We ran rev-vdW-DF2 on the band of the bend of CH bonded to two C and Hf (mixed with the C-C stretch of CH bonded to two C and Hf; the 4th highest in wavenumber of 6 such; 4 modes per cell) at the reacting site after the step O-H* + HfCp2Cl2 → O-Hf(C5H5)2Cl* + HCl on OH-terminated α-cristobalite SiO₂(101) with 4.9 single Si-OH groups per nm² (1.6 nm² cell) (remark: such values missed their lab check in r2SCAN+rVV10; the product may have lower forms) and found that its intensity-weighted mean harmonic frequency is 1010 cm⁻¹.